First-principles data

| formula | symmetry | system | method | density of states within about 0.2 eV of the Fermi level [states/eV per atom] |
|---|---|---|---|---|
| Zr2IrRu3 | R-3m | on the lattice of Zr2IrCo3 | PBEsol | 0.946 |